Computed values

[PBEsol+U] rhombohedral KMgZnBO3Br2 in R3 (remark: doubtful: it includes the strain energy of another functional's geometry): ΔH_mix relative to KZn2BO3Br2 (R32) and KMg2BO3Br2 (R32) = -1.370 meV/atom